[r2SCAN+rVV10] atomic hydrogen on the bare Pd(111) surface, at an adsorbate coverage of 0.95 per square nanometre: shortest bond from adsorbate H to surface Pd = 1.79 Å